DFT results

When γ'-MoC (P63/mmc) (on the lattice of MoN) is calculated with HISS, the DOS within ~0.2 eV of EF is 0.239 states/eV per atom.